DFT results

Within r2SCAN, Ti2MnCu2Zn2 (I4/mmm) is found to have a volume of 13 Å³/atom.